BLYP predicts that zinc blende cuprous chloride has a NAC-corrected ω_max at Γ of 159 cm^-1 and a LO(Γ) frequency of 159 cm^-1. In the lab, CuCl (F-43m) shows a zone-centre LO phonon of 210 cm⁻¹ (zincblende).
vdW-DF-cx gives KF in Fm-3m a formation energy of -2.81 eV/atom. As measured, it has a formation enthalpy of -134.5 kcal/mol (298 K).